Calculated properties

Q: What does r2SCAN, against HSE06's band edges give for an Al interstitial defect in CaZnSi₃O₈ (P1̄, #2)?
A: The deepest defect transition level, from the nearer of the VBM and CBM is 2.96 eV.

Q: What does r2SCAN+rVV10, against HSE06's band edges give for interstitial H in W(N3)6 (P-3)?
A: The deepest defect transition level, from the nearer of the VBM and CBM is 0.85 eV, the position of the defect's donor level below E_CBM is 0.85 eV, the acceptor charge transition level referenced to the VBM is 2.55 eV and the defect formation energy of interstitial hydrogen in the +1 charge state for E_F at the top of the valence band is -1.01 eV.

Task: estimate the r2SCAN, against HSE06's band edges result for interstitial Al in La3Al5O12 (Ia-3d).
Answer: deepest defect transition level, from the nearer of the VBM and CBM 1.27 eV

Task: estimate the r2SCAN, against HSE06's band edges result for a Zn substitutional on Ga in Ag₂Ga₂SeS₃ (C2, #5).
Answer: deepest defect transition level, from the nearer of the VBM and CBM 0.11 eV and acceptor charge transition level referenced to the VBM 0.11 eV

Task: estimate the r2SCAN+rVV10, against HSE06's band edges result for a Ga interstitial defect in ordered InAs₀.₇₅P₀.₂₅ (Pmm2, #25).
Answer: deepest defect transition level, from the nearer of the VBM and CBM 0.24 eV

Task: estimate the r2SCAN+rVV10, against HSE06's band edges result for a Cu interstitial defect in bismuth selenide (C2/m, #12).
Answer: deepest defect transition level, from the nearer of the VBM and CBM 0.23 eV

Q: What does r2SCAN+rVV10, against HSE06's band edges give for a Ni interstitial defect in ordered Mg₀.₂Hg₀.₈S (I4̄m2, #119)?
A: The deepest defect transition level, from the nearer of the VBM and CBM is 0.36 eV.

Q: What does r2SCAN, against HSE06's band edges give for a Na substitutional on La in lanthanum gallium garnet (Ia3̄d, #230)?
A: The deepest defect transition level, from the nearer of the VBM and CBM is 1.52 eV.

Q: What does r2SCAN, against HSE06's band edges give for interstitial Fe in In3GaO6 (R-3)?
A: The deepest defect transition level, from the nearer of the VBM and CBM is 1.02 eV.

Task: estimate the r2SCAN, against HSE06's band edges result for an As substitutional on Se in CdZn₄Se₄S (Imm2, #44).
Answer: deepest defect transition level, from the nearer of the VBM and CBM 0.69 eV and E_A − E_V of the dopant 0.69 eV

Q: What does r2SCAN, against HSE06's band edges give for a Ni interstitial defect in Bi₂Mg₄O₉ (bismuth magnesium oxide) (P3̄c1, #165)?
A: The deepest defect transition level, from the nearer of the VBM and CBM is 0.96 eV.

Task: estimate the r2SCAN, against HSE06's band edges result for an Al interstitial defect in Hf₇SiO₁₆ (P1, #1).
Answer: deepest defect transition level, from the nearer of the VBM and CBM 1.44 eV